[DFT-r2SCAN] double perovskite barium indium niobate: formation enthalpy = -2.9 eV/atom
[DFT-r2SCAN] ScHf5 intermetallic (P-62m): formation enthalpy = 0.0 eV/atom
[DFT-r2SCAN] Hf3TiN4 (hafnium titanium nitride) (R-3m): formation enthalpy = -1.9 eV/atom
[DFT-r2SCAN] Rh2Si (rhodium silicide) (Pnma): formation enthalpy = -0.7 eV/atom